Calculated properties

arsenopyrite-type FeAsTe, (100) face, thickness t = 11.2 Å by r2SCAN → surface energy σ 0.82 J m⁻²
intermetallic Fe3Pt4Ni4 (#71) by PBEsol+DMFT → calculated band gap E_g 0.00 eV
yttrium rhodium silicide (Y2RhSi2) (#127) by N12 → DOS near E_F (about ±0.2 eV) 0.517 states/eV per atom
ordered FeGa0.5Al0.5 (#221) by r2SCAN → DOS near E_F (about ±0.4 eV) 1.029 states/eV per atom, spin polarization near the Fermi level -71.54 %, maximum spin magnetic moment on a single atom 2.422 μB
sodium chromium selenide (NaCrSe2) (#160), (11-20) face, thickness t = 9.3 Å by LDA → vacuum work function 4.28 eV
PbSnSTe (#11) by GW (G0W0@r²SCAN) → calculated E_g (direct) 0.740 eV
ordered Ta0.5Nb0.5C (#187), carbon-site nitrogen (NC) (next to 3 Nb and 2 Ta), 1-in-16 replacement by HSE06 (remark: doubtful: it includes the strain energy of another functional's geometry) → substitution energy -1.00 eV
ordered ZrPdCuGa0.5Al0.25In0.25 (#121) by SevenNet-l3i5 (machine-learned potential) → G_Hill 20.56 GPa, Hill-averaged Young's modulus 58.47 GPa, highest phonon frequency at q = 0 for the cell used in the calculation 272.2 cm⁻¹, mixing energy relative to Zr2Pd2Cu2GaAl and Zr2Pd2Cu2GaIn in the P-4m2 structure -12.09 meV atom⁻¹, ν (Hill average) 0.422, v_L (polycrystal) 4.268 km/s
ordered Mg0.6Hg0.4Se0.1S0.1Te0.8 (#6) by PBEsol → conduction-band effective mass 0.06 m_0
rock-salt scandium monophosphide (#225), neutral scandium vacancy (VSc), 32-atom host supercell by r2SCAN → DOS near E_F (about ±0.4 eV) 0.220 states/eV per atom
Pd6SnSb2 (P-62m) by PET-OMat-S (machine-learned potential) → frequency of the lowest Γ-point optical mode (negative values denote imaginary frequencies) 42.47 cm⁻¹
Cu3N (tricopper nitride) (#221), copper-site iridium (IrCu), 1-in-24 replacement by PBEsol+SOC (remark: doubtful) → total spin moment per cell 0.341 μB, maximum spin magnetic moment on a single atom 0.194 μB, maximum on-site orbital magnetic moment (absolute value) 0.093 μB
intermetallic Ti3Ir (#225), (110) face, thickness t = 11.0 Å by r2SCAN → vacuum work function 4.30 eV
ordered InP0.125As0.875 (#8), indium-site lead (PbIn) (site 5 of 8), 1-in-16 replacement by OFR2 → calculated HOMO-LUMO gap 0.000 eV
ordered Mg0.5Cd0.5S0.25Te0.75 (#5) by r2SCAN → lattice parameter a 12.65 angstrom, cell parameter along the b axis 12.64 angstrom, length of lattice vector c 14.12 angstrom
intermetallic MgNiGa (#189) by PBEsol → ΔE_f -0.29 eV/atom